[rev-vdW-DF2] H₂ adsorbed on Rh(111) with a precoverage of 2.0 CH₂CHCH₂ nm⁻², 1.01 nm² surface supercell (remark: it may split as it lands): d(H_ads–Rh_surf), shortest = 1.66 Å, H–H bond length in the adsorbate = 0.97 Å
[rev-vdW-DF2] Al(CH₃CH(CH₂)CH₃)3Cl/RhAl(110) (Al/Rh termination): d(H_ads–Rh_surf), shortest = 1.90 Å, d(Cl_ads–Al_surf), shortest = 2.45 Å, longest aluminum-carbon bond length in the adsorbate = 2.02 Å, longest carbon-hydrogen bond length in the adsorbate = 1.16 Å, maximum C-C bond length within the adsorbate = 1.54 Å, aluminum–chlorine bond length in the adsorbate = 2.38 Å